[MACE-MPA-0 (machine-learned potential)] Mg2ScZn (P4mm): average volume per atom = 20.5 A^3/atom